First-principles data

formula	case	theory	remark	log10 of the Eyring rate per bond in s⁻¹ (80 °C, 1 mol/L of etchant)
scission of the Si–Si bond in the Si native oxide model cluster SiH(OSiH3)(SiH3)-SiH3 by aqueous HF2⁻	3 further explicit waters, etchant at 1 mol/L, associative path	LC-ωPBE-D3(BJ)/SMD//B3LYP-D4	this method missed its lab check; the change with temperature is unreliable; rough, as its top isn't a saddle	-1.8